{"formula": "gaseous WCl2Br2", "case": "name: dibromodichlorotungsten", "xc": "G0W0@ωB97X-D3(BJ)//ωB97X-D3(BJ)", "remark": "not checked against measurements", "binding energy of occupied level 13 (counted from the highest, with levels of like energy grouped) [eV]": 14.0, "binding energy of occupied level 14 (counted from the highest, with levels of like energy grouped) [eV]": 14.4, "binding energy of occupied level 15 (counted from the highest, with levels of like energy grouped) [eV]": 24.3, "binding energy of occupied level 16 (counted from the highest, with levels of like energy grouped) [eV]": 25.2}
{"formula": "gaseous Rh(OAc)", "case": "name: (acetato)rhodium", "xc": "G0W0@ωB97X-D3(BJ)//ωB97X-D3(BJ)", "remark": "not checked against measurements", "binding energy of occupied level 13 (counted from the highest, with levels of like energy grouped) [eV]": 14.0, "binding energy of occupied level 14 (counted from the highest, with levels of like energy grouped) [eV]": 15.4, "binding energy of occupied level 15 (counted from the highest, with levels of like energy grouped) [eV]": 15.6, "binding energy of occupied level 16 (counted from the highest, with levels of like energy grouped) [eV]": 17.6, "binding energy of occupied level 17 (counted from the highest, with levels of like energy grouped) [eV]": 23.6, "binding energy of occupied level 18 (counted from the highest, with levels of like energy grouped) [eV]": 29.4}
{"formula": "gaseous IrMeF", "case": "name: fluoro(methyl)iridium", "xc": "G0W0@ωB97X-D3(BJ)//ωB97X-D3(BJ)", "remark": "not checked against measurements; a ground state's spin is unsure", "binding energy of occupied level 13 (counted from the highest, with levels of like energy grouped) [eV]": 16.6, "binding energy of occupied level 14 (counted from the highest, with levels of like energy grouped) [eV]": 23.6, "binding energy of occupied level 15 (counted from the highest, with levels of like energy grouped) [eV]": 34.6}
{"formula": "gaseous BCl3(NHMe2)", "case": "name: trichloro(dimethylamine)boron", "xc": "G0W0@ωB97X-D3(BJ)//ωB97X-D3(BJ)", "binding energy of occupied level 13 (counted from the highest, with levels of like energy grouped) [eV]": 19.2}
{"formula": "gaseous CoF(CO)", "case": "name: carbonylfluorocobalt", "xc": "G0W0@ωB97X-D3(BJ)//ωB97X-D3(BJ)", "remark": "not checked against measurements", "binding energy of occupied level 13 (counted from the highest, with levels of like energy grouped) [eV]": 20.1, "binding energy of occupied level 14 (counted from the highest, with levels of like energy grouped) [eV]": 33.6, "binding energy of occupied level 15 (counted from the highest, with levels of like energy grouped) [eV]": 35.9}
{"formula": "gaseous WOF4(NHMe2)", "case": "name: (dimethylamine)tetrafluorooxotungsten", "xc": "G0W0@ωB97X-D3(BJ)//ωB97X-D3(BJ)", "remark": "not checked against measurements", "binding energy of occupied level 13 (counted from the highest, with levels of like energy grouped) [eV]": 17.3, "binding energy of occupied level 14 (counted from the highest, with levels of like energy grouped) [eV]": 17.5, "binding energy of occupied level 15 (counted from the highest, with levels of like energy grouped) [eV]": 17.8, "binding energy of occupied level 16 (counted from the highest, with levels of like energy grouped) [eV]": 18.2, "binding energy of occupied level 17 (counted from the highest, with levels of like energy grouped) [eV]": 22.3, "binding energy of occupied level 18 (counted from the highest, with levels of like energy grouped) [eV]": 24.1}
{"formula": "gaseous Ni(Me-amd)2", "case": "name: bis(N,N'-dimethylacetamidinato)nickel", "xc": "G0W0@ωB97X-D3(BJ)//ωB97X-D3(BJ)", "remark": "not checked against measurements", "binding energy of occupied level 13 (counted from the highest, with levels of like energy grouped) [eV]": 13.1, "binding energy of occupied level 14 (counted from the highest, with levels of like energy grouped) [eV]": 13.3, "binding energy of occupied level 15 (counted from the highest, with levels of like energy grouped) [eV]": 13.7, "binding energy of occupied level 16 (counted from the highest, with levels of like energy grouped) [eV]": 14.1, "binding energy of occupied level 17 (counted from the highest, with levels of like energy grouped) [eV]": 14.5, "binding energy of occupied level 18 (counted from the highest, with levels of like energy grouped) [eV]": 15.4}
{"formula": "gaseous Ti(OMe)4(OMe2)", "case": "name: (dimethyl ether)tetramethoxotitanium", "xc": "G0W0@ωB97X-D3(BJ)//ωB97X-D3(BJ)", "remark": "not checked against measurements", "binding energy of occupied level 13 (counted from the highest, with levels of like energy grouped) [eV]": 15.3, "binding energy of occupied level 14 (counted from the highest, with levels of like energy grouped) [eV]": 15.3, "binding energy of occupied level 15 (counted from the highest, with levels of like energy grouped) [eV]": 16.5, "binding energy of occupied level 16 (counted from the highest, with levels of like energy grouped) [eV]": 16.7, "binding energy of occupied level 17 (counted from the highest, with levels of like energy grouped) [eV]": 21.4, "binding energy of occupied level 18 (counted from the highest, with levels of like energy grouped) [eV]": 21.4}
{"formula": "gaseous In(iPr-fmd)2", "case": "name: bis(N,N'-diisopropylformamidinato)indium", "xc": "G0W0@ωB97X-D3(BJ)//ωB97X-D3(BJ)", "remark": "not checked against measurements", "binding energy of occupied level 13 (counted from the highest, with levels of like energy grouped) [eV]": 13.0, "binding energy of occupied level 14 (counted from the highest, with levels of like energy grouped) [eV]": 13.4, "binding energy of occupied level 15 (counted from the highest, with levels of like energy grouped) [eV]": 13.6, "binding energy of occupied level 16 (counted from the highest, with levels of like energy grouped) [eV]": 14.2, "binding energy of occupied level 17 (counted from the highest, with levels of like energy grouped) [eV]": 14.6, "binding energy of occupied level 18 (counted from the highest, with levels of like energy grouped) [eV]": 15.1}
{"formula": "gaseous Rh(hfac)(CO)", "case": "name: carbonyl(hexafluoroacetylacetonato)rhodium", "xc": "G0W0@ωB97X-D3(BJ)//ωB97X-D3(BJ)", "remark": "not checked against measurements", "binding energy of occupied level 13 (counted from the highest, with levels of like energy grouped) [eV]": 16.0, "binding energy of occupied level 14 (counted from the highest, with levels of like energy grouped) [eV]": 16.1, "binding energy of occupied level 15 (counted from the highest, with levels of like energy grouped) [eV]": 16.1, "binding energy of occupied level 16 (counted from the highest, with levels of like energy grouped) [eV]": 16.3, "binding energy of occupied level 17 (counted from the highest, with levels of like energy grouped) [eV]": 16.9, "binding energy of occupied level 18 (counted from the highest, with levels of like energy grouped) [eV]": 17.0}
{"formula": "gaseous TaClBr4", "case": "name: tetrabromochlorotantalum", "xc": "G0W0@ωB97X-D3(BJ)//ωB97X-D3(BJ)", "remark": "not checked against measurements", "binding energy of occupied level 13 (counted from the highest, with levels of like energy grouped) [eV]": 25.1}
{"formula": "gaseous MoO(acac)", "case": "name: (acetylacetonato)oxomolybdenum", "xc": "G0W0@ωB97X-D3(BJ)//ωB97X-D3(BJ)", "remark": "not checked against measurements; a ground state's spin is unsure", "binding energy of occupied level 13 (counted from the highest, with levels of like energy grouped) [eV]": 14.5, "binding energy of occupied level 14 (counted from the highest, with levels of like energy grouped) [eV]": 14.5, "binding energy of occupied level 15 (counted from the highest, with levels of like energy grouped) [eV]": 15.0, "binding energy of occupied level 16 (counted from the highest, with levels of like energy grouped) [eV]": 15.2, "binding energy of occupied level 17 (counted from the highest, with levels of like energy grouped) [eV]": 15.5, "binding energy of occupied level 18 (counted from the highest, with levels of like energy grouped) [eV]": 16.6}